Calculated properties

α-cristobalite SiO2(101) with 4.9 single silanols per nm², reaction O-Zr(NMe2)3* + N2H4 → O-Zr(NMe2)2(NHNH2)* + HNMe2 (co-reactant's ligand exchange; following O-H* + Zr(NMe2)4 → O-Zr(NMe2)3* + HNMe2; the grafted Zr is bonded to one O and one OH of the surface), 1.63 nm² cell by r²SCAN+rVV10 (remark: this method missed its lab check on barriers; a barrierless path may exist; other bonds change too; the starting surface has a lower form) → reverse barrier (from the adsorbed products) 0.72 eV